Crystal & Symmetry & Case & Functional & Substitutional energy [eV] \\
\hline
In3P2As & Pmm2 & S substituting for As, 1 in 4 & PET-MAD-S 1.6+D3(BJ) (machine-learned potential) & -0.5 \\